DFT results

1. As2 Cu3 Fr1 K2 (space group #166): r²SCAN+rVV10 shifted to the HSE06 gap refractive index extrapolated to infinite wavelength 2.66, optical permittivity ε_opt 7.05, n(589 nm) 3.25, Δn (long-wavelength limit) 0.121, 589 nm birefringence 0.463, direct optical absorption onset E_onset at 1 μm⁻¹ 1.93 eV
2. F2 I1 Pb1 Rb1 (space group #63): r²SCAN shifted to the HSE06 gap with spin–orbit coupling refractive index extrapolated to infinite wavelength 1.92, optical permittivity ε_opt 3.68, n(589 nm) 1.99, Δn (long-wavelength limit) 0.048, 589 nm birefringence 0.057, νd 16
3. Co1 Hg1 O6 Pu1 (space group #163): r²SCAN+U shifted to the HSE06 gap refractive index extrapolated to infinite wavelength 2.58, optical permittivity ε_opt 6.64, n(589 nm) 2.90, Δn (long-wavelength limit) 0.226, 589 nm birefringence 0.286, direct optical absorption onset E_onset at 1 μm⁻¹ 2.22 eV
4. AcTeF (space group P-6m2): r²SCAN+rVV10 shifted to the HSE06 gap refractive index extrapolated to infinite wavelength 2.45, optical permittivity ε_opt 6.01, n(589 nm) 2.65, Δn (long-wavelength limit) 0.157, 589 nm birefringence 0.196, direct optical absorption onset E_onset at 1 μm⁻¹ 1.86 eV
5. BaAg(SeO3)2 (space group C2/c): r²SCAN shifted to the HSE06 gap refractive index extrapolated to infinite wavelength 1.95, optical permittivity ε_opt 3.81, n(589 nm) 2.31, Δn (long-wavelength limit) 0.444, 589 nm birefringence 1.228, direct optical absorption onset E_onset at 1 μm⁻¹ 2.28 eV
6. Br1 Sc1 Te1 (space group #59): r²SCAN+rVV10 shifted to the HSE06 gap refractive index extrapolated to infinite wavelength 2.67, optical permittivity ε_opt 7.13, n(589 nm) 3.07, Δn (long-wavelength limit) 0.457, 589 nm birefringence 0.707, direct optical absorption onset E_onset at 1 μm⁻¹ 1.79 eV
7. F6 Ni1 V1 (space group #2): r²SCAN+U shifted to the HSE06 gap refractive index extrapolated to infinite wavelength 1.64, optical permittivity ε_opt 2.70, n(589 nm) 1.67, Δn (long-wavelength limit) 0.029, 589 nm birefringence 0.031, νd 31
8. Np1 O6 Sc1 Sr1 (space group #163): r²SCAN shifted to the HSE06 gap refractive index extrapolated to infinite wavelength 2.02, optical permittivity ε_opt 4.08, n(589 nm) 2.09, Δn (long-wavelength limit) 0.159, 589 nm birefringence 0.178, νd 19
9. C12H8N2O6U (space group #9): r²SCAN+rVV10 shifted to the HSE06 gap refractive index extrapolated to infinite wavelength 1.79, optical permittivity ε_opt 3.20, n(589 nm) 1.83, Δn (long-wavelength limit) 0.195, 589 nm birefringence 0.216, νd 29
10. Ga2O(PO4) (space group P-1): r²SCAN shifted to the HSE06 gap refractive index extrapolated to infinite wavelength 1.85, optical permittivity ε_opt 3.42, n(589 nm) 1.88, Δn (long-wavelength limit) 0.029, 589 nm birefringence 0.038, νd 43
11. Rb3MnO4 (space group C2): r²SCAN+U shifted to the HSE06 gap refractive index extrapolated to infinite wavelength 1.72, optical permittivity ε_opt 2.97, n(589 nm) 1.76, Δn (long-wavelength limit) 0.014, 589 nm birefringence 0.014, νd 24
12. Na1 O12 S3 Y1 Zn1 (space group #161): r²SCAN shifted to the HSE06 gap refractive index extrapolated to infinite wavelength 1.56, optical permittivity ε_opt 2.44, n(589 nm) 1.57, Δn (long-wavelength limit) 0.009, 589 nm birefringence 0.009, νd 71
13. C18H14MnN8O4 (space group P-1): r²SCAN+rVV10 shifted to the HSE06 gap refractive index extrapolated to infinite wavelength 1.70, optical permittivity ε_opt 2.90, n(589 nm) 1.75, Δn (long-wavelength limit) 0.373, 589 nm birefringence 0.421, νd 22
14. Al4 O12 Sb2 Sr1 (space group #87): r²SCAN shifted to the HSE06 gap refractive index extrapolated to infinite wavelength 1.77, optical permittivity ε_opt 3.12, n(589 nm) 1.79, Δn (long-wavelength limit) 0.032, 589 nm birefringence 0.033, νd 58
15. Ac1 Ga1 O8 P2 (space group #147): r²SCAN shifted to the HSE06 gap refractive index extrapolated to infinite wavelength 1.73, optical permittivity ε_opt 2.98, n(589 nm) 1.74, Δn (long-wavelength limit) 0.010, 589 nm birefringence 0.011, νd 75
16. Ba1 Co2 O4 (space group #59): r²SCAN+U shifted to the HSE06 gap refractive index extrapolated to infinite wavelength 2.21, optical permittivity ε_opt 4.87, n(589 nm) 2.29, Δn (long-wavelength limit) 0.099, 589 nm birefringence 0.119, νd 18
17. Ag1 Cd1 Cs2 F6 (space group #139): r²SCAN shifted to the HSE06 gap refractive index extrapolated to infinite wavelength 1.70, optical permittivity ε_opt 2.90, n(589 nm) 1.81, Δn (long-wavelength limit) 0.160, 589 nm birefringence 0.253, direct optical absorption onset E_onset at 1 μm⁻¹ 2.57 eV
18. Nd1 O14 P5 (space group #53): r²SCAN shifted to the HSE06 gap refractive index extrapolated to infinite wavelength 1.60, optical permittivity ε_opt 2.56, n(589 nm) 1.61, Δn (long-wavelength limit) 0.022, 589 nm birefringence 0.022, νd 79 [measured: Nd1 O14 P5 (P21/c): refractive index 1.62 (single crystal)]
19. Fe1 Gd2 O7 Sb1 (space group #74): r²SCAN+U shifted to the HSE06 gap refractive index extrapolated to infinite wavelength 2.06, optical permittivity ε_opt 4.22, n(589 nm) 2.11, Δn (long-wavelength limit) 0.058, 589 nm birefringence 0.074, νd 26
20. Al1 Bi1 Hf2 Pd2 (space group #122): r²SCAN shifted to the HSE06 gap refractive index extrapolated to infinite wavelength 4.41, optical permittivity ε_opt 19.5, n(589 nm) 5.16, Δn (long-wavelength limit) 0.045, 589 nm birefringence 0.507, direct optical absorption onset E_onset at 1 μm⁻¹ 1.02 eV
21. Ni1 O8 Pu2 (space group #12): r²SCAN shifted to the HSE06 gap refractive index extrapolated to infinite wavelength 2.60, optical permittivity ε_opt 6.75, n(589 nm) 2.91, Δn (long-wavelength limit) 0.867, 589 nm birefringence 1.133, direct optical absorption onset E_onset at 1 μm⁻¹ 2.49 eV
22. C1 Ca1 N2 (space group #62): r²SCAN shifted to the HSE06 gap refractive index extrapolated to infinite wavelength 1.85, optical permittivity ε_opt 3.41, n(589 nm) 1.88, Δn (long-wavelength limit) 0.434, 589 nm birefringence 0.470, νd 34
23. Cs3Bi7Se12 (space group Cm): r²SCAN shifted to the HSE06 gap with spin–orbit coupling refractive index extrapolated to infinite wavelength 3.66, optical permittivity ε_opt 13.4, n(589 nm) 4.43, Δn (long-wavelength limit) 0.367, 589 nm birefringence 0.434, direct optical absorption onset E_onset at 1 μm⁻¹ 0.79 eV
24. RbLi2BiI6 (space group R-3): r²SCAN shifted to the HSE06 gap with spin–orbit coupling refractive index extrapolated to infinite wavelength 2.15, optical permittivity ε_opt 4.62, n(589 nm) 2.41, Δn (long-wavelength limit) 0.093, 589 nm birefringence 0.172, direct optical absorption onset E_onset at 1 μm⁻¹ 2.65 eV
25. As2 Co1 Cu1 O7 (space group #1): r²SCAN+U shifted to the HSE06 gap refractive index extrapolated to infinite wavelength 1.90, optical permittivity ε_opt 3.60, n(589 nm) 1.97, Δn (long-wavelength limit) 0.103, 589 nm birefringence 0.138, direct optical absorption onset E_onset at 1 μm⁻¹ 2.73 eV
26. ordered SrCd0.5Zn0.5OSe (space group #156): r²SCAN shifted to the HSE06 gap refractive index extrapolated to infinite wavelength 2.18, optical permittivity ε_opt 4.76, n(589 nm) 2.30, Δn (long-wavelength limit) 0.113, 589 nm birefringence 0.156, direct optical absorption onset E_onset at 1 μm⁻¹ 2.66 eV
27. Ag1 F6 Ga1 Rb2 (space group #225): r²SCAN shifted to the HSE06 gap refractive index extrapolated to infinite wavelength 1.51, optical permittivity ε_opt 2.27, n(589 nm) 1.52, νd 77, direct optical absorption onset E_onset at 1 μm⁻¹ 5.61 eV, calculated absorption onset energy minus bandgap 1.10 eV
28. ordered Ba0.5Sr0.5Te (space group #123): r²SCAN+rVV10 shifted to the HSE06 gap refractive index extrapolated to infinite wavelength 2.33, optical permittivity ε_opt 5.44, n(589 nm) 2.53, Δn (long-wavelength limit) 0.000, 589 nm birefringence 0.003, direct optical absorption onset E_onset at 1 μm⁻¹ 2.73 eV
29. Ag1 Ga1 S4 Sn1 (space group #82): r²SCAN+rVV10 shifted to the HSE06 gap refractive index extrapolated to infinite wavelength 2.45, optical permittivity ε_opt 6.02, n(589 nm) 2.64, Δn (long-wavelength limit) 0.037, 589 nm birefringence 0.049, direct optical absorption onset E_onset at 1 μm⁻¹ 2.62 eV
30. SrSc2Si3O10 (space group P21/m): r²SCAN shifted to the HSE06 gap refractive index extrapolated to infinite wavelength 1.73, optical permittivity ε_opt 2.98, n(589 nm) 1.75, Δn (long-wavelength limit) 0.038, 589 nm birefringence 0.041, νd 59
31. In1 Na3 O8 P2 (space group #14): r²SCAN shifted to the HSE06 gap refractive index extrapolated to infinite wavelength 1.61, optical permittivity ε_opt 2.60, n(589 nm) 1.63, Δn (long-wavelength limit) 0.010, 589 nm birefringence 0.011, νd 67
32. Np3 O12 Rb2 Zr1 (space group #166): r²SCAN shifted to the HSE06 gap refractive index extrapolated to infinite wavelength 1.99, optical permittivity ε_opt 3.98, n(589 nm) 2.06, Δn (long-wavelength limit) 0.007, 589 nm birefringence 0.020, νd 21